rev-vdW-DF2 predicts that AlH3(NMe3) adsorbed on bare NiAl(110) (not dissociated, surface concentration 1.08E14 cm-2) has a shortest bond from adsorbate Al to surface Ni of 2.43 Å.